Computed values

At the HSE06 level, a copper interstitial defect adjacent to zirconium at the hafnium position (Cuᵢ–Zr_{Hf}) in monoclinic HfO₂ in No. 14 (charge 0, spin 1/2, about C1 symmetry, nucleus: Hf with 7 O at 2.04 to 2.28 Å, 3.45 Å from the atom with the most spin) (remark: hardly checked against measurements for such a metal; this charge is never the stable one; the isotropic part lacks core polarization) shows a principal component of A(¹⁷⁷Hf) with the smallest absolute value of 36.9 MHz, a hafnium-177 hyperfine interaction tensor eigenvalue with the middle absolute value of 37.7 MHz and a largest-magnitude principal value of the ¹⁷⁷Hf hyperfine tensor of 40.6 MHz.